[HSE06-D3//r2SCAN+rVV10] O2 adsorbed on Si0.5Ge0.5(100)-(2×1), with one H on each dimer atom, coverage 0.82 per nm², reacted: 2 of its O on 1 Si, inserted into a surface bond, and in the surface 1 Si-Si bond opened (remark: not checked against measurements; one random arrangement of the alloy; other products may be lower): reactive adsorption energy from the gas (negative if exothermic) = -1.84 eV
[r2SCAN with HSE06 band edges] Ta3N5 [Cmcm], Y on Ta's site, on the 4c site with 6 N neighbours at a mean 2.08 Å (remark: less sure for a partly filled d or f shell): transition level above valence band (+2/+1) = 0.84 eV, transition level below conduction band (+2/+1) = 1.44 eV
[LAK on r2SCAN geometries] amorphous InGaZnO₄ generated with a cooling rate of 270 K/ps, Ga atom (neighbours O at 1.82, 1.86 and 1.91 Å; nearest metal Zn at 2.87 Å; 2.62 Å from the defect) with the most spin in its sphere at an O vacancy holding one H (charge 0; as H on metal; the missing O was bonded to 1 In, 1 Ga and 2 Zn; nearest metals Ga at 1.8 Å, Zn at 2.1 Å, In at 2.4 Å, Zn at 2.6 Å and Ga at 2.6 Å) (remark: not checked against measurements; a learned potential made the glass; the isotropic part lacks core polarization; this form is never the stable one in HSE06): isotropic ⁶⁹Ga hyperfine coupling = 1145 MHz, principal ⁶⁹Ga hyperfine value (smallest in size) = 1080 MHz, principal ⁶⁹Ga hyperfine value (middle in size) = 1082 MHz, principal ⁶⁹Ga hyperfine value (largest in size) = 1273 MHz
[rev-vdW-DF2] bare monoclinic HfO2(001), ordered monolayer of the thiol C11H24S (R-SH → RS* + H*, R = undecyl, H* on a surface anion) (remark: this kind of calculation missed its lab check; at one density or more, includes a rearrangement of the surface): packing density with the lowest energy per molecule (out of 2.53 and 3.79) = 3.79 molecules/nm²
[PBEsol (partly with r2SCAN force constants) + T-matrix and Boltzmann transport] c-BP, hafnium replacing boron, defect charge +1, Hf in a relaxed off-site position, scattering by free carriers excluded, 1e20 defects per cm³, at 300 K within the RTA (remark: the same calculation in r2SCAN missed its lab check on dopants that give free carriers; from a small supercell, whose images affect the defect strongly): phonon frequency (below which 50% of the heat is carried) = 5.6 THz, phonon mean free path (below which 50% of the heat is carried) = 63 nm
[ωB97M-V//r2SCAN+rVV10] amorphous Al₂O₃ surface with an OH density of 7.2 nm⁻², reaction O-H* + MoO2Cl2 → O-MoO2Cl* + HCl at a full inhibitor layer of butylamine (bound by BuNH2 + OH* → C4H10N* + H2O; 3.6 per nm²), less one molecule per cell,, surface cell area 1.11 nm² (remark: not checked against measurements; one patch of a glass that a learned potential made; the separated products may be too high; the slab has a lower form): reaction energy (from the separated reactants to the separated products) = -0.47 eV
[transition-state theory on optB88-vdW//r2SCAN+rVV10] a-Si₃N₄ surface bearing 4.3 NH₂ groups and 4.3 NH groups per nm², reaction N-H* + Hf(OtBu)4 → N-Hf(OtBu)3* + tBuOH (Hf(OtBu)4 = tetrakis(tert-butoxo)hafnium) at a full inhibitor layer of acetic acid (bound by AcOH + NH2* → C2H3O2* + NH3; 4.3 per nm²), 1.16 nm² supercell, gas pressure 10 Pa (remark: not checked against measurements; crowded by its periodic images; from a constrained structure, not a true saddle; its edge-sharing tetrahedra may be unusually reactive; one patch of a glass that a learned potential made; the slab has a lower form; with estimated vibrations): Arrhenius activation energy of the reaction from the adsorbed state (250 °C) = 2.50 eV, log10 of the rate constant of the reaction from the adsorbed state in s⁻¹ (250 °C) = -14.1
[scalar-relativistic Hartree-Fock] isolated neutral He–Bi atom pair, lowest electronic state found, relative to the separated-atom limit (remark: not checked against measurements; lacks spin-orbit coupling, which matters here): interaction energy (0.6 Å apart) = 178.2 eV, interaction energy (0.7 Å apart) = 111.8 eV, interaction energy (0.8 Å apart) = 72.05 eV, interaction energy (0.9 Å apart) = 46.97 eV, interaction energy (1 Å apart) = 30.95 eV, interaction energy (1.1 Å apart) = 20.72 eV
[PBEsol] Al vacancy on Al/Mo-terminated A15 Mo3Al(100), bulk-terminated, minimum-surface-energy termination (remark: the same calculation in r2SCAN missed its lab check on pure metals' adatoms; a lower path may exist; this ideal face wouldn't be stable in equilibrium): migration barrier (along the faster of two perpendicular surface axes) = 2.17 eV, activation energy of diffusion, formation plus migration (along the faster of two perpendicular surface axes, stoichiometric crystal at 300 °C) = 4.59 eV, migration barrier (along the slower of two perpendicular surface axes) = 3.65 eV, activation energy of diffusion, formation plus migration (along the slower of two perpendicular surface axes, stoichiometric crystal at 300 °C) = 6.07 eV
[r2SCAN+rVV10 with HSE06 band edges] zinc-blende InSb [F-43m], Si on In's site (remark: this method missed its lab check): highest stable charge = 1 e, lowest stable charge = 0.00 e
[r2SCAN ΔSCF] amorphous In-Ga-Zn-O (In:Ga:Zn = 2:2:1), O atom (of a hydroxyl; neighbours Ga at 1.94 Å (which has 4 O), In at 2.23 Å (6 O), In at 2.36 Å (6 O); H at 0.984 Å; 0.98 Å from the defect) at interstitial H (charge -1; as a hydroxyl; nearest metals Ga at 2.6 Å, In at 2.6 Å, Ga at 2.6 Å, In at 2.7 Å and Ga at 3.1 Å) (remark: a learned potential made the glass; it may ionize in a larger cell; metals trap two of the electrons, and in HSE06 such forms are almost never as stable as charge +1; without the cell's charged background, about 0.2 eV higher per unit of positive charge): core-level O 1s binding-energy shift (relative to its element's mean in the defect-free film) = 2.14 eV
[r2SCAN-D4//PBE0-D3(BJ)] gas-phase reaction Si(CH3)3(OC(CF3)(CHC(CF3)(O))) → Hhfac + Si(CH2)(CH3)2, Hhfac: hexafluoroacetylacetone (enol) (remark: not checked against measurements): reaction enthalpy at 298 K = 287.3 kJ/mol
[r2SCAN on r2SCAN+rVV10 geometries] clean (-111) face of ZrO₂ in the monoclinic phase, surface O atom (bonded to 4 Zr; 2.1 Å below the surface's top heavy atom; one of 6 alike): Bader charge of O (ground state) = -1.36 e, Bader charge of O (with the core hole, counting its charge) = -0.85 e, range of the initial-state O 1s shifts over the like atoms (highest less lowest) = 0.31 eV
[DD-r2SCAN] low quartz (SiO₂), carbon replacing silicon neighboring an oxygen interstitial, lowest formation energy configuration for each q (remark: not checked against measurements): relaxation volume (charge 0) = -7.1 Å³, slope of the formation energy with tensile biaxial strain in the (001) plane (charge 0) = 48 meV/%, slope of the formation energy with tensile strain under uniaxial stress along [100] (charge 0, minimum over orientations) = -23 meV/%, slope of the formation energy with tensile strain under uniaxial stress along [100] (charge 0, maximum over orientations) = 58 meV/%
[rev-vdW-DF2] COH* dissociation into OH* and C* on the Si/Ti-terminated Ti₅Si₃(0001) surface (remark: not checked against measurements; the program warned about an electronic state): reaction energy (each species adsorbed separately) = -2.39 eV
[rev-vdW-DF2] the reaction CH4* → CH3* + H* on Al/Ni-terminated NiAl(110) precovered with 8.5 CH3 per nm², 0.94 nm² cell (remark: not checked against measurements): reaction energy (each species adsorbed separately) = 1.52 eV